Ni2Co [P-3m1]; BEEF-vdW; heat of formation 0.00 eV atom⁻¹
C4H10N4O2 [P-1], P = 4 GPa; HSE06+BSE; binding energy E_b of the lowest-energy direct exciton 1.712 eV; lowest bright exciton energy 5.343 eV; 589 nm refractive index with excitonic contributions included 1.743